| formula | space group | system | functional | remark | result |
|---|---|---|---|---|---|
| amorphous SiO2 with 4.1 OH per nm² | - | band of the bend of OH bonded to Si (mixed with the Si-O stretch of OH bonded to Si; motion of the slab's own bonds; the 3rd highest in wavenumber of 3 such; 3 modes per cell), 1.5 nm² cell | rev-vdW-DF2 | not checked against measurements; one small patch, and a learned potential made the glass; less sure, as it couples to atoms that were held | I_IR per cell (E ⊥ surface) 120 km/mol |
| 4H-carborundum | P63mc | pair made of a P-on-Si substitution and a Ti-on-Si substitution, 4H polytype, charge 0, C1 symmetry | PBEsol at r2SCAN's lattice | - | average distance between the defect P atom and 2 neighboring C atoms 1.797 Å |
| gas-phase oxidative addition Pt(acac)2 + CH4 → PtH(acac)2(CH3) | - | acac: acetylacetonate | transition-state theory with Eckart tunneling on ωB97M-V//ωB97X-D3(BJ) | this method missed its lab check on rates; may be far slower at low pressure | common logarithm of the limiting high-pressure reaction probability per collision at 100 °C -24.9; common logarithm of the limiting high-pressure reaction probability per collision at 200 °C -20.2; common logarithm of the limiting high-pressure reaction probability per collision at 300 °C -17.2; common logarithm of the limiting high-pressure reaction probability per collision at 400 °C -15.0 |
| an intermediate of the gas-phase ligand exchange Ga(C2H5)3 + In(CH3)3 → Ga(C2H5)2(CH3) + In(C2H5)(CH3)2 | - | singlet, with both the old and the new bonds, off the path | ωB97X-D3(BJ) | - | gallium–carbon distance for the bond that the reaction cleaves 2.13 Å; Ga-C MBO (bond broken on reaction) 0.65; indium–carbon distance for the bond that the reaction cleaves 2.32 Å; In-C MBO (bond broken on reaction) 0.57; Ga–C separation for the bond created by the reaction 2.26 Å; Mayer bond order (MBO) of the Ga–C bond created during the reaction 0.52 |
| amorphous In-Zn oxide (In:Zn = 1:3) | - | O atom (neighbours Zn at 1.93 Å (which has 4 O), Zn at 1.93 Å (4 O), In at 2.02 Å (4 O)), defect-free, quenched sample 6, 1 eV broadening, energy scale calibrated to ZnO's measured peak | r2SCAN with a full core hole | not checked against measurements; a learned potential made the glass | O K-edge absorption intensity at the top of peak 1 of 2 (as a cross section) 1.04 Mb; σ_peak (O K-edge, 2nd of 2 peaks) 0.41 Mb |
| ZnSnO3 (amorphous) | - | reaction Sn-O + H2O → Sn-OH + H-O of one molecule with one Sn-O bond, at one 2.03 Å bond picked as typical, with the attacked Sn bonded to 6 O, and the leaving O to 1 Zn and 2 Sn at angles of 106° and 128° to the bond | PBE0-D3(BJ) on r2SCAN+rVV10 geometries | the same calculation in r2SCAN+rVV10 missed its lab check on reaction energies; a learned potential made the glass; other bonds change too; the search is unsure in glasses with a metal; the molecule falls apart with no barrier; the attacked bond doesn't fully break | reaction energy ΔE referenced to the isolated molecule and the bare glass, negative if favorable 0.93 eV |
| Ir(C2H4)2Cp adsorbed on Ir(211) | - | - | detailed balance with unit sticking on optB88-vdW//rev-vdW-DF2 | the same calculation in rev-vdW-DF2 missed its lab check on binding energies; an adsorbate's ring lies on the surface, and has nearly left its metal; some starts fell apart, so it may be short-lived | log10 of the thermal desorption rate constant k_des in s⁻¹ at 200 °C -32.7; log10 of the thermal desorption rate constant k_des in s⁻¹ at 300 °C -23.7; log10 of the thermal desorption rate constant k_des in s⁻¹ at 400 °C -17.5 |
| Hf2Si2O5N2 (amorphous) | - | reaction Hf-O + NH3 → Hf-NH2 + H-O of one molecule with one Hf-O bond, at one 2.24 Å bond picked for a low transition state, with the attacked Hf bonded to 6 O, and the leaving O to 1 Si and 2 Hf at angles of 98° and 142° to the bond, before the molecule comes | r2SCAN+rVV10 | a learned potential made the glass | Bader atomic charge Q of the attacked hafnium centre 2.64 e; Bader charge q(O) of the leaving atom -1.51 e |
| amorphous 1:2:1 indium-gallium-zinc oxide | - | In atom (bonded to 5 O; 2.94 Å from the defect) at an O vacancy holding two H (charge +2; as one H on metal and a hydroxyl; the missing O was bonded to 1 In, 1 Ga and 1 Zn; nearest metals Zn at 1.9 Å, Ga at 2.1 Å, In at 2.9 Å, Ga at 3.3 Å and Ga at 3.3 Å) | HSE06 on r2SCAN geometries | such values missed their lab check, which had only other elements; a learned potential made the glass | nuclear quadrupole interaction constant C_Q(¹¹⁵In) 167 MHz |
| germanium (100)-(2×1) whose dimers each hold one SH and one hydrogen, with all SH on the same side of the row | - | etch step (*Ge)2(*GeH)Ge(SH) + HF(g) → (*Ge)2GeF(SH) + *GeH2 (HF breaking the Ge-Ge dimer bond), at a site where one Ge atom starts bonded to S at 2.26, Ge at 2.45, Ge at 2.46, Ge at 2.50 Å, 1.28 nm² cell | HSE06-D3(BJ)//r2SCAN+rVV10 with a ωB97M-V cluster correction | r2SCAN+rVV10 missed its lab check on barriers | forward activation barrier starting from the adsorbed reactant 1.68 eV; transition state energy with respect to the separated reactants 1.27 eV; reverse activation barrier, E_a,rev 1.70 eV |
| amorphous Ga-Zn-O with Ga:Zn = 5:1 | - | Zn atom (neighbours O at 2.01, 2.03, 2.06, 2.15 and 2.38 Å; nearest metal Zn at 2.98 Å), defect-free, quenched sample 6 | r2SCAN ΔSCF | not checked against measurements; a learned potential made the glass | Zn 2p core-level binding energy shift relative to the Zn average in the defect-free film 0.02 eV |
| single W adatom on the V(110) surface | - | - | PBEsol | the same calculation in r2SCAN+rVV10 missed its lab check on metal adatoms | adsorption energy relative to the free atom (negative = bound) -7.211 eV |
| amorphous In-Ga-O with In:Ga = 1:5 | - | Ga atom (with a share of the trapped electrons; neighbours O at 1.82, 1.86 and 1.91 Å; nearest metal Ga at 2.43 Å; 1.27 Å from the defect) at an O vacancy (charge 0; the missing O was bonded to 1 In and 2 Ga; nearest metals Ga at 1.3 Å, Ga at 1.8 Å, In at 2.4 Å, Ga at 3.3 Å and Ga at 3.6 Å) | HSE06 on r2SCAN geometries | such values missed their lab check; a learned potential made the glass | ⁷¹Ga quadrupolar coupling constant C_Q -23.7 MHz; quadrupolar asymmetry parameter η_Q 0.24 |
| fluorinated m-HfO2(-111) slab with 18.3 F atoms per nm² of surface | - | Hf atom (bonded to 4 I, and to 2 F of the surface) of intact adsorbed HfI4, coverage 0.76 per nm² | r2SCAN on r2SCAN+rVV10 geometries | the surface is metastable, as it has a lower form; at best metastable, as a reacted form is lower; a bond of the surface opens | ground-state partial charge on Hf from Bader analysis 2.17 e; Bader charge of Hf with the core hole (hole charge included) 1.98 e; Bader electron gain ΔN of the adsorbate in response to core ionization (overestimates the transferred charge) 0.17 |
| polar orthorhombic (Pca21) ZrO2 with La on 6.25% of the cation sites and compensating vacancies on 1.56% of the O sites | - | clamped to the polar phase's (111) plane at +1% biaxial strain, in its own lowest orientation, one quasi-random Zr30La2O63 cell | HSE06 on r2SCAN+rVV10 geometries | not checked against measurements | ΔE relative to the polar Pca2_1 film 0.0 meV per formula unit |
| tetragonal rutile tin(IV) oxide | - | Tc-on-Sn substitution, charge 0, spin 3/2, about D2h symmetry, nucleus: O with 1 Tc at 2.02 Å and 2 Sn at 2.07 Å, 2.02 Å from the atom with the most spin, mean of 4 alike | HSE06 | - | oxygen-17 hyperfine interaction tensor eigenvalue closest to zero 1.27 MHz; intermediate-magnitude principal value of the ¹⁷O hyperfine tensor 4.79 MHz; oxygen-17 hyperfine interaction tensor eigenvalue farthest from zero -5.70 MHz; core-polarization contribution to the ¹⁷O isotropic hyperfine coupling constant 2.09 MHz |